Simulation summary

With r²SCAN+rVV10, we obtain for the band of the O-H stretch of weakly hydrogen-bonded OH bonded to Si (3 modes per cell) at the reacting site after the step O-SiMe3* + Al2Me6 → O-Al2Me5* + SiMe4 (earlier: SiMe3(NMe2) binds at O-H and loses NMe2 as HNMe2) on α-cristobalite SiO2(101) with 4.9 single silanols per nm² (1.6 nm² cell) (remark: such values missed their lab check in r2SCAN+rVV10; the product may have lower forms) a harmonic wavenumber of the band's lowest mode of 3711 cm-1, a harmonic wavenumber of the band's highest mode of 3741 cm-1, a harmonic wavenumber (as seen by a field normal to the surface) of 3718 cm-1 and a harmonic wavenumber (as seen by a field parallel to the surface) of 3723 cm-1.
With HSE06, we obtain for a zinc–tantalum defect pair (Zn_Sn–Ta_Sn) in rutile SnO2 (charge +1, spin 1, about C1 symmetry, nucleus: Ta with 6 O at 1.86 to 2.09 Å, part of the defect, 4.9 Å from the atom with the most spin) (remark: transition-metal guests' couplings missed their lab check; the PAW potential made test molecules' isotropic parts too large; the isotropic part lacks core polarization; in a test radical the isotropic part was over 25% off the all-electron value) an isotropic ¹⁸¹Ta hyperfine coupling a of -0.39 MHz.
With r2SCAN, we obtain for Ca on Hf's site next to interstitial Cu in monoclinic HfO2 (space group P21/c) (charge -3) a Bader charge of Hf (one atom 3.1 Å from the defect's centre) of 2.46 e, a Bader charge of O (mean over 2 atoms 3.2 Å from the defect's centre) of -1.32 e, a Bader charge of Hf (one atom 3.3 Å from the defect's centre) of 2.61 e, a Bader charge of O (one atom 3.4 Å from the defect's centre) of -1.36 e, a Bader charge of Hf (one atom 3.5 Å from the defect's centre) of 2.45 e and a Bader charge of O (one atom 3.6 Å from the defect's centre) of -1.35 e.
Calculations on the reaction Al(CH3CH(CH2)CH3)3* + Ni(tmeda)Cl2* → Al(CH3CH(CH2)CH3)3Cl* + Ni(tmeda)Cl* on Al-terminated NiAl(100) (tmeda: tetramethylethylenediamine) with RPBE//rev-vdW-DF2 (remark: only an estimate, as no saddle converged) yield an activation barrier from the separately adsorbed reactants of 1.16 eV.
Calculations on H abstraction from HCOOH* to give COOH* and H* on Mo(321) bearing 1.2 PhEt per nm² (1.67 nm² cell, PhEt: ethylbenzene) with harmonic transition-state theory on optB88-vdW//rev-vdW-DF2 (remark: the same calculation in rev-vdW-DF2 missed its lab check on clean surfaces' barriers; any barrier to entering the layer is left out) yield a log10 of the reaction probability per collision from the gas (300 °C, if the layer doesn't block it) of 0.0.
With rev-vdW-DF2, we obtain for the band of the antisymmetric C-H stretch of CH3 bonded to three Ru (6 modes per cell) at the reacting site after the step AlMe2* → AlMe* + Me* (earlier: AlMe3 monomer dissociates at its bond to Me) on bare Ru(0001) (1.0 nm² cell) (remark: not checked against measurements; one Me had left the Al atom beforehand, which the equation doesn't show; the product may have lower forms) an infrared intensity (per cell, field normal to the surface) of 0.0 km/mol.
With r²SCAN molecular dynamics, we obtain for the recoil ejection of AlF from the surface of amorphous Al2O3 bearing OH, reconstructed and then loaded with 3.6 HF per square nanometre (one trajectory at a recoil energy of 24.94 eV, collective outward-normal kick to AlF including bridging ligands, 5 Al-O and 1 F-Al surface bonds, Al 3.63 Å below the highest atom, 1.11 nm² cell, 0 K, departing species defined as the kicked atoms and any ligands hanging on them, excluding any that split off) (remark: a learned potential made the glass) a kinetic energy of the departing fragment along the normal (at 5.34 fs) of 22.38 eV, a kinetic energy of the departing fragment along the normal (at 11.06 fs) of 18.06 eV, a kinetic energy of the departing fragment along the normal (at 17.29 fs) of 14.52 eV, a kinetic energy of the departing fragment along the normal (at 24.1 fs) of 11.55 eV, a kinetic energy of the departing fragment along the normal (at 31.44 fs) of 8.68 eV and a kinetic energy of the departing fragment along the normal (at 40.92 fs) of 5.48 eV.
With HSE06-D3(BJ) on r²SCAN+rVV10 geometries, we obtain for a bilayer of BiTeCl (Te-Bi-Cl from the bottom) in AbC CaB stacking (registry given bottom first, anions in caps) (remark: not checked against measurements; sensitive to the layer spacing, which this method didn't relax) an energy relative to AbC AbC stacking of 142.39 meV per unit cell.
With LAK on r²SCAN geometries, we obtain for 4H-SiC (P63mc) at a substitutional Se doping level of 7.6×10²⁰/cm³ (1.56% of C lattice sites) (periodic array of neutral dopants, hexagonal site beside 4 Si, at the undoped r2SCAN lattice, site symmetry m, no SOC) (remark: not checked against measurements; another form is close in energy, and other methods may prefer it) a shift on doping of the fourth-lowest level into which the conduction band edge splits of 0.142 eV and a spectral weight of the fourth-lowest level into which the conduction band edge splits of 8 %.
Calculations on SiH2I2(ads) → SiHI2(ads) + H(ads) on WSi2(112) (tetragonal, Si termination, F precoverage 14.5 nm⁻²) (surface cell area 1.24 nm²) with r²SCAN+rVV10//rev-vdW-DF2 (remark: the same calculation in rev-vdW-DF2 missed its lab check on clean surfaces' barriers; the surface itself rearranges; the layer rearranges into a lower form than its reference; the layer has a lower arrangement that the search missed; counts from the reactant's rearranged layer; may include a further rebuilding of the surface; only an estimate, as no saddle converged) yield an activation barrier from the adsorbed reactant of 1.70 eV.
Calculations on the aqueous species ScCl(H2O)5²⁺ (octahedral structure, 2S + 1 = 1) with ωB97M-V/SMD//B3LYP-D4 with 12 explicit outer waters yield a total intrinsic atomic orbital charge on the outer waters of 0.76 e.
Calculations on an interstitial O atom close to the interface of amorphous Al2O3 with single-layer MoS2 (2.1 Å into amorphous Al2O3 from interface 1, bonded to 1 Al + 1 O at charge +2 and to 2 Al + 1 H at charge -2) with HISS (remark: one site in one model; includes a wider rearrangement of the stack; not converged with the cell's size; an unsure charge correction; the same calculation in HSE06 missed its lab check) yield a transition level above valence band of monolayer MoS2 (+2/0) of 0.59 eV.
Calculations on a Cl atom (bonded to B, and to Co of the surface; one of 3 alike) of intact adsorbed BCl3 on bare Co(0001) (coverage 1.19 per nm²) with PBEsol ΔSCF on r²SCAN+rVV10 geometries (remark: not checked against measurements; at best metastable, as a reacted form is lower) yield a core-level Cl 2p3/2 binding-energy shift (relative to Cl bonded to B in gaseous BCl3, after adding the adsorbate-free surface's work function) of -2.60 eV.
Calculations on the reaction Si-O + HF → Si-F + H-O of one molecule with one Si-O bond in Y2Si2O7 in the amorphous state (at one 1.57 Å bond chosen for a low-energy saddle point, where the Si under attack has 4 O neighbours and the leaving O has 1 Si and 2 Y, its other bonds lying at 125° and 140° to this one) with PBE0-D3(BJ) on r²SCAN+rVV10 geometries (remark: a learned potential made the glass; the highest of 2 saddles; the attacked bond doesn't fully break) yield a theoretical gap of the cell at Γ (at the transition state) of 6.67 eV.
With r2SCAN, we obtain for an In atom (bonded to 5 O; to 6 O without the defect; 2.66 Å from the defect) at interstitial H (charge +1; as a hydroxyl; nearest metals In at 2.7 Å, In at 2.7 Å, In at 2.9 Å, Zn at 3.1 Å and In at 3.1 Å) in amorphous In-Ga-Zn-O (In:Ga:Zn = 10:1:1) (remark: not checked against measurements; a learned potential made the glass; without the cell's charged background, about 0.2 eV higher per unit of positive charge; with the core hole its sign may differ) an initial-state In 1s binding-energy shift (relative to its element's mean in the defect-free film) of -0.09 eV and an initial-state In 1s binding-energy shift (relative to the same atom without the defect) of 0.15 eV.
With RPBE, we obtain for an adsorbed Ta monomer on Ir(111) stretched biaxially by 3% (remark: the same calculation in r2SCAN+rVV10 missed its lab check on metal adatoms) an adsorption energy from the free atom (negative if bound) of -7.919 eV.
Calculations on SiHSiH* → 2 SiH* on Rh(100) with r²SCAN+rVV10//rev-vdW-DF2 (remark: the same calculation in rev-vdW-DF2 missed its lab check; an adsorbate has partly split) yield an activation barrier from the adsorbed reactant of 1.25 eV.
With HSE06 at r²SCAN's lattice, we obtain for a titanium–sulfur defect pair (Ti_Si–S_C) in 4H-SiC (4H, q = +1, Cs (nearly C_3v)) a mean distance from S to 3 Si neighbours (for the defect's S) of 2.174 Å.
With r²SCAN ΔSCF, we obtain for a phosphorus–fluorine defect pair (P_Si–F_O) in HfSiO4 (space group I41/amd) (charge 0, atom: P with 3 O at 1.57 to 1.59 Å and 1 Si at 2.33 Å, part of the defect) (remark: such values missed their lab check, which had only other elements) a core-level P 2p binding-energy shift (relative to P on Si's site at charge +1) of -2.52 eV, an initial-state part of the P 2p shift (relative to P on Si's site at charge +1) of -2.20 eV and a final-state (screening) part of the P 2p shift (relative to P on Si's site at charge +1) of -0.32 eV.
Calculations on the etch step (*NH)2(*O)Si(OH) + HF(g) → (*NH)2SiF(OH) + *OH (HF breaking the Si-O back bond) on Si2N2O (amorphous, surface groups per nm²: 1.7 NH2, 3.4 OH, 3.4 NH) (fourfold-coordinated Si, initially 1.62/1.66 Å from its O neighbors and 1.70/1.73 Å from its N neighbors, 1.66 Å bond dissociates, 1.18 nm² simulation cell) with transition-state theory on r²SCAN+rVV10 (remark: this method missed its lab check on barriers; a higher saddle may lie on the way; its edge-sharing tetrahedra may be unusually reactive; one patch of a glass that a learned potential made; one site of one small amorphous model; the surface is metastable, as it has a lower form) yield a log10 of the rate of crossing the barrier in s⁻¹ (from the gas at 1 Torr, per free site, 250 °C) of -6.2, a log10 of the rate of crossing the barrier in s⁻¹ (from the gas at 1 Torr, per free site, 600 °C) of -2.6, a log10 of the rate constant of crossing the barrier in s⁻¹ (from the adsorbed state, 25 °C) of -18.0, a log10 of the rate constant of crossing the barrier in s⁻¹ (from the adsorbed state, 250 °C) of -4.7 and a log10 of the rate constant of crossing the barrier in s⁻¹ (from the adsorbed state, 600 °C) of 2.4.
With LAK on r²SCAN geometries, we obtain for an O atom (bonded to 2 In and 2 Zn; 3.34 Å from the defect) at an O vacancy with one H 2.2 Å away (charge -1; as H on metal; the missing O was bonded to 2 In and 2 Ga; the metals nearest to the vacant site are In at 1.5 Å, Zn at 1.7 Å, In at 2.3 Å, Ga at 2.8 Å and Ga at 3.7 Å) in amorphous In-Ga-Zn-O (In:Ga:Zn = 4:2:3) (remark: such values missed their lab check; a learned potential made the glass; metals trap two of the electrons, and in HSE06 such forms are almost never as stable as charge +1) a quadrupole coupling C_Q of ¹⁷O of -1.53 MHz.
With HSE06, we obtain for orthorhombic Pca2_1 HfO2 with Al and Sc on 3.12% and 3.12% of the cation sites and compensating V_O on 1.56% of the O sites (zero stress, one Hf30AlScO63 special quasirandom structure (SQS)) a mean static permittivity (at fixed strain) of 20.7, a static permittivity along the long axis a (at fixed strain) of 18.1, a static permittivity along b (at fixed strain) of 22.4 and a static permittivity along the polar axis c (at fixed strain) of 21.7.
Calculations on the reaction SnH2* → SnH* + H* (decomposition of an adsorbed fragment; the group's H moves to a surface Ge atom that is bonded to its site) bridging neighbouring atoms of two dimers in one row (Ge and Ge) on otherwise adsorbate-free Ge(001)-(2×1) (2.56 nm² surface cell) with HSE06-D3(BJ)//r²SCAN+rVV10 (remark: not checked against measurements; a state with two lone dangling bonds may have a lower, spin-polarized form; the surface rearranged as it relaxed) yield a reaction energy of -0.87 eV.
Calculations on a C atom (in C5H7O2; bonded to O and 2 C; one of 2 alike) of reacted acetylacetone (enol) (split into C5H7O2 (on Zn) and H (on O)) on ZnO(10-10) (wurtzite), hydroxylated, with 3.0 terminal OH/nm², 3.0 bridging OH/nm² and 3.0 H2O/nm² (areal coverage of 0.75 per square nanometer) with r²SCAN+rVV10 (remark: other products may be lower) yield a bond length C-O of 1.26 Å, a shortest bond length C-C of 1.41 Å, a longest bond length C-C of 1.50 Å and a height above the adsorbate-free surface's top heavy atom of 1.4 Å.